Calculated properties

crystal; symmetry; case; theory; remark; result; expt.
Be13AsTe12; P1; far pair; MS-B86bl; -; "calculated largest energy gap near the Fermi level 1.851 eV; calculated HOMO-LUMO energy gap ΔE_HL 0.000 eV"; -
V2Ta5C7; No. 166; N-on-C substitution (site 3 of 4), doped with 14.3% nitrogen; GGA-PBEsol; -; near-Fermi-level density of states (DOS, window half-width ≈ 0.4 eV) 0.418 states/eV per atom; -
AlTi4C2S; No. 187; -; HSE; doubtful: it includes the strain energy of another functional's geometry; ΔH_f -1.14 eV/atom; -
UIr2Si2; P4/nmm; (100) surface, 6.1 Å film; rVV10; not the ground state; E_vac − E_F 4.45 eV; -
Sc2YS3; No. 164; -; SevenNet-0 (machine-learned potential); -; ΔH_f -1.92 eV/atom; -
Ti4C2PSe; P-6m2; neutral C vacancy, 32-atom cell, from the pure elements; HSE; doubtful: it includes the strain energy of another functional's geometry; E_form 2.68 eV; -
CuTa5(110) slab; No. 12; film thickness 12.8 Å; HSE; -; E_vac − E_F 3.84 eV; -
TeSePtS6; Cm; -; HSE06+D3; -; "theoretical density 4.753 g cm⁻³; average nearest-neighbor distance 2.387 Å; lattice parameter along the a axis 11.97 Å; lattice constant b 3.543 Å; length of lattice vector c 10.86 Å; β (conventional cell) 115.7 degrees"; -
scheelite strontium tungstate; -; Lu-on-Sr substitution, doped with 10% lutetium; r²SCAN; -; cell spin magnetic moment 1 μB; -
zinc blende beryllia(110) slab; -; film thickness 5.4 Å; rMGGAC; -; CBM depth below vacuum 0.98 eV; BeO (P63mc): electron affinity 1.5 eV
Hf3MoRu2; -; (110) film, about 11 Å thick, with Ir for the outermost Ru; GGA-PBEsol; -; "average nearest-neighbor distance 2.743 Å; vertical height h between the lowest and highest atoms 9.227 Å; nearest-neighbor distance between a substituted site and the rest of the film 2.669 Å"; -
holmium dodecaboride (HoB12); No. 225; (001) surface, film thickness 3.7 Å; HSE; doubtful; "near-Fermi-level density of states (DOS, window half-width ≈ 0.2 eV) 0.179 states/eV per atom; spin polarization P close to the Fermi level -26.96 %"; -
Mn2CuAs2O8; P-1; -; r²SCAN+rVV10; -; largest local spin magnetic moment μ_spin 4.300 μB; -
Al2InY5; No. 69; neutral vacant In site, 32-atom cell, chemical potentials of the pure elements; r²SCAN; -; E_form 2.99 eV; -
Co4Ga; I4/m; -; MACE-MPA-0 (machine-learned potential); -; B_0 172 GPa; -
Ga9ZnMg2; No. 123; Al-on-Ga substitution (site 3 of 4), substitution level 1/18; MACE-MPA-0 (machine-learned potential); -; ΔE_sub 0.16 eV; -